{"compound": "reaction Pt(CH2CHCH2)2* → Pt(CH2CHCH2)(CH2CHCH)* + H* on Si-terminated PtSi(011) (axes b < a < c) precovered with 3.8 N(CH3)2 per nm²", "system": "slab area 1.58 × 10⁻¹⁴ cm² per cell", "method": "harmonic transition-state theory on RPBE//rev-vdW-DF2", "remark": "may be too fast, as any rise to the separated fragments isn't counted", "log₁₀ of the reaction probability per gas-surface collision at 300 °C, without blocking by the layer": -29.5}
{"compound": "elementary step MoOCl₃* → MoOCl₂* + Cl* on H-covered Mo(110) with 10.7 preadsorbed H atoms per nm²", "system": "slab area 1.12 × 10⁻¹⁴ cm² per cell", "method": "harmonic transition-state theory on r2SCAN+rVV10//rev-vdW-DF2", "remark": "the same calculation in rev-vdW-DF2 missed its lab check on clean surfaces' barriers; the barrier may be too low, as DFT didn't follow the whole path; may be too fast, as any rise to the separated fragments isn't counted", "log₁₀ of the reaction probability per gas-surface collision at 300 °C, without blocking by the layer": 0.0}
{"compound": "the reaction O2* → 2 O* on Ru(0001) precovered with 5.9 Cl per nm²", "system": "1.02 nm² cell", "method": "harmonic transition-state theory on r2SCAN+rVV10//rev-vdW-DF2", "remark": "the same calculation in rev-vdW-DF2 missed its lab check on clean surfaces' barriers; any barrier to entering the layer is left out", "log₁₀ of the reaction probability per gas-surface collision at 300 °C, without blocking by the layer": 0.0}
{"compound": "the reaction MoI4* → MoI3* + I* on Si-terminated Mo3Si(110) precovered with 3.7 N(CH3)2 per nm²", "system": "1.35 nm² cell", "method": "harmonic transition-state theory on optB88-vdW//rev-vdW-DF2", "remark": "the same calculation in rev-vdW-DF2 missed its lab check on clean surfaces' barriers; the barrier may be too high, as the path starts above the reactants' lowest state; the layer rearranges into a higher form than its reference, and a lower one may exist; the search may have missed a lower arrangement of the layer; any barrier to entering the layer is left out; may be too fast, as any rise to the separated fragments isn't counted", "log₁₀ of the reaction probability per gas-surface collision at 300 °C, without blocking by the layer": -2.2}
{"compound": "the reaction H2O2* → 2 OH* on Rh(111) precovered with 11.9 O per nm²", "system": "1.01 nm² cell", "method": "harmonic transition-state theory on optB88-vdW//rev-vdW-DF2", "remark": "the same calculation in rev-vdW-DF2 missed its lab check on clean surfaces' barriers; any barrier to entering the layer is left out", "log₁₀ of the reaction probability per gas-surface collision at 300 °C, without blocking by the layer": -0.3}
{"compound": "the reaction IrCp(CO)2* → Ir(cyclo[CCHCHCHCH])(CO)2* + H* on Ir(111) precovered with 5.0 O per nm²", "system": "1.61 nm² cell", "method": "harmonic transition-state theory on r2SCAN+rVV10//rev-vdW-DF2", "remark": "the same calculation in rev-vdW-DF2 missed its lab check on clean surfaces' barriers; may be too fast, as any rise to the separated fragments isn't counted", "log₁₀ of the reaction probability per gas-surface collision at 300 °C, without blocking by the layer": 0.0}
{"compound": "the reaction SiH2I2* → SiH2I* + I* on Ni/Si-terminated NiSi(111) precovered with 8.6 CO per nm²", "system": "1.16 nm² cell", "method": "harmonic transition-state theory on rev-vdW-DF2", "remark": "this method missed its lab check on clean surfaces' barriers; the layer rearranges into a higher form than its reference, and a lower one may exist", "log₁₀ of the reaction probability per gas-surface collision at 300 °C, without blocking by the layer": -18.4}
{"compound": "the reaction Sc(N(CH3)2)3* → Sc(N(CH3)2)2* + N(CH3)2* on Al/Sc-terminated Al3Sc(111) precovered with 10.3 H per nm²", "system": "2.03 nm² cell", "method": "harmonic transition-state theory on RPBE//rev-vdW-DF2", "remark": "may be too fast, as any rise to the separated fragments isn't counted", "log₁₀ of the reaction probability per gas-surface collision at 300 °C, without blocking by the layer": -15.9}